DFT results

LDA predicts that tetragonal Ti-Mn-Co compound Ti2MnCo (P4/mmm) has an avg. Fermi velocity v_F of 2.767 10⁵ m/s and a max. atomic spin moment m_s of 0.000 μ_B.
PBE gives 1T-PdTe2 (1 GPa) (remark: doubtful) an avg. Fermi velocity v_F of 5.916 10⁵ m/s and a H − H_pyrite of -49.31 meV per atom.
rSCAN predicts that cubic YSn3 has an avg. Fermi velocity v_F of 7.553 10⁵ m/s.
revPBE predicts that tetragonal Ti-Cu compound TiCu (P4/mmm) has an avg. Fermi velocity v_F of 2.984 10⁵ m/s and a max. atomic spin moment m_s of 0.571 μ_B.
PBEsol predicts that Ti2CrPt (Fm-3m) has an avg. Fermi velocity v_F of 2.992 10⁵ m/s, an arithmetic mean of the Voigt and Reuss shear moduli of 77.22 GPa, a Hill-averaged Young's modulus of 205.9 GPa, an elastic constant C11 of 355.9 GPa, an elastic constant C12 of 130.8 GPa and an elastic constant C44 of 59.75 GPa.
PBE gives tetragonal Ru-Pt-Ni compound RuPt2Ni (P4/mmm) (uniaxial strain ε = -2.4% along [110]) (remark: doubtful) an avg. Fermi velocity v_F of 2.670 10⁵ m/s.
PBE predicts that orthorhombic tantalum ruthenium phosphide TaRuP2 (Pmm2) (at the lattice parameters of TaNbP2) (remark: doubtful) has an avg. Fermi velocity v_F of 3.067 10⁵ m/s.
r2SCAN+D3(BJ) predicts that cubic Mg-In compound MgIn3 (Pm-3m) (remark: doubtful) has an avg. Fermi velocity v_F of 13.74 10⁵ m/s.
PBE predicts that tetragonal Ir-Co-Al compound IrCoAl2 (P4/mmm) (remark: doubtful) has an avg. Fermi velocity v_F of 4.029 10⁵ m/s.
PBEsol gives AuCu I ((001) in-plane biaxial strain of +1%, no out-of-plane cell relaxation) (remark: doubtful) an avg. Fermi velocity v_F of 9.329 10⁵ m/s and a total energy per atom referenced to zero strain of 3.299 meV per atom.
PBE gives trigonal Ge3C (P3m1) ((0001) in-plane biaxial strain of +1.6%, no out-of-plane cell relaxation) (remark: doubtful) an avg. Fermi velocity v_F of 4.141 10⁵ m/s.
PBE+D3(BJ) predicts that cubic Cu-In compound CuIn (Pm-3m) (remark: doubtful) has an avg. Fermi velocity v_F of 11.36 10⁵ m/s.
WC gives cubic Ni-Pd compound Ni3Pd (Pm-3m) (at the lattice parameters of PdPt3) (remark: doubtful) an avg. Fermi velocity v_F of 1.831 10⁵ m/s.
AM05 predicts that B2 FeSi has an avg. Fermi velocity v_F of 1.980 10⁵ m/s.
PBEsol gives hexagonal hafnium nitride HfN (P63/mmc) (remark: doubtful) an avg. Fermi velocity v_F of 5.330 10⁵ m/s.
WC gives cubic NbN an avg. Fermi velocity v_F of 9.028 10⁵ m/s.
PBE+D3 predicts that trigonal BaSi2 (sheared by +4.5% between the [11-20] and [0001] axes) (remark: doubtful) has an avg. Fermi velocity v_F of 5.783 10⁵ m/s.
PBEsol gives tetragonal Bi (P4/nmm) (1.5 GPa) (remark: doubtful) an avg. Fermi velocity v_F of 13.62 10⁵ m/s.
LDA predicts that tetragonal silver gallium oxide AgGaO2 (P4/mmm) has an avg. Fermi velocity v_F of 2.248 10⁵ m/s.
r2SCAN predicts that hcp Mg (P63/mmc) (8 GPa) (remark: doubtful) has an avg. Fermi velocity v_F of 9.022 10⁵ m/s.
PBEsol gives cubic Ti-Co compound TiCo (Pm-3m) ((001) plane strained biaxially by -1.5%) (remark: not the ground state) an avg. Fermi velocity v_F of 3.219 10⁵ m/s, a spin polarization near E_F of 8.14 %, a max. atomic spin moment m_s of 0.536 μ_B, a total energy per atom referenced to zero strain of 2.367 meV per atom and an average in-plane normal stress (+ tensile, − compressive) of -1.109 GPa.
r2SCAN gives orthorhombic Te (Pmma) (remark: doubtful) an avg. Fermi velocity v_F of 11.56 10⁵ m/s.
rSCAN gives L12 AuCu3 ((001) plane strained biaxially by +1.6%) (remark: doubtful) an avg. Fermi velocity v_F of 9.022 10⁵ m/s.
PBEsol+SOC gives β-MgPd3 (Pm-3m) (remark: doubtful) an avg. Fermi velocity v_F of 3.511 10⁵ m/s.
PBEsol gives hexagonal ordered Ta0.5Nb0.5P (P-6m2) ((0001) plane strained biaxially by +2.25%) an avg. Fermi velocity v_F of 3.565 10⁵ m/s, a total energy per atom referenced to zero strain of 13.79 meV per atom and an average in-plane normal stress (+ tensile, − compressive) of 6.324 GPa.
RPBE predicts that LiCd (Pm-3m) (remark: doubtful) has an avg. Fermi velocity v_F of 10.95 10⁵ m/s.
PW91 predicts that hcp Ni (P63/mmc) (remark: doubtful) has an avg. Fermi velocity v_F of 1.932 10⁵ m/s.
PBE predicts that L12 CuPt3 (Pm-3m) (+1.2% shear strain between [110] and [001]) (remark: doubtful) has an avg. Fermi velocity v_F of 3.861 10⁵ m/s.
PBEsol predicts that L12 Ag3In (remark: doubtful) has an avg. Fermi velocity v_F of 12.47 10⁵ m/s.
PBEsol predicts that trigonal W-Nb compound WNb2 (P-3m1) (remark: doubtful) has an avg. Fermi velocity v_F of 5.009 10⁵ m/s.
rSCAN predicts that orthorhombic Fe-Co-Pt-Ni compound FeCoPtNi (Pmmm) (uniaxial strain ε = +1.6% along [001]) (remark: doubtful) has an avg. Fermi velocity v_F of 4.537 10⁵ m/s.
PBE gives α-Ta2C (P-3m1) ((0001) plane strained biaxially by -2.4%) (remark: doubtful) an avg. Fermi velocity v_F of 3.654 10⁵ m/s.